DD-PBE0 on HSE06 geometries gives Mg_Al-Zr_Al in wurtzite AlN (P6_3mc) (charge -1, spin 1/2, about Cs symmetry, nucleus: Zr with 5 N at 1.99 to 2.73 Å, part of the defect and with the most spin) a site spin magnetisation (Voronoi-cell integration) of 0.616 electrons.

RPBE//r2SCAN+rVV10 gives β-Si3N4(0001) with 6.0 × 10¹⁴ F/cm² and 6.0 × 10¹⁴ NH/cm², after taking up 4.0 × 10¹⁴ HF/cm² (1.50 nm² supercell) (remark: a rebuilt layer, which a real surface needn't reach) a vacuum-level shift ΔE_vac from the unmodified surface, with the slab-interior potential as reference of -0.29 eV.

r2SCAN+rVV10//rev-vdW-DF2 predicts that the sublimation Mg2(hmds)2(C7H12N3)2(s) → Mg2(hmds)2(C7H12N3)2(g) (C7H12N3 has SMILES C1CN=C2[N-]CCCN2C1) (molecular crystal, space group Pbca, 4 formula units per primitive cell, an ordered model of a disordered crystal) (remark: the same calculation in rev-vdW-DF2 missed its lab check on differences between like compounds) has a vibrationless sublimation energy Δ_subE at 0 K of 202.0 kJ mol⁻¹ and an enthalpy of sublimation at 298 K, estimated as the static sublimation energy minus 2RT of 197.1 kJ mol⁻¹.

harmonic transition-state theory on optB88-vdW//rev-vdW-DF2 gives H2O2* → OOH* + H* on Rh(111) precovered with 6.0 Cl/nm² (supercell area of 1.01 nm²) (remark: the same calculation in rev-vdW-DF2 missed its lab check on clean surfaces' barriers; an adsorbed state may be short-lived) a log10 of the rate constant of the forward reaction in s⁻¹ at 200 °C of 6.0, a log10 of the rate constant of the forward reaction in s⁻¹ at 300 °C of 7.1, a log10 of the rate constant of the forward reaction in s⁻¹ at 400 °C of 7.9 and a log10 of the reverse rate constant in s⁻¹ at 300 °C, per site at unit coverages of 10.4.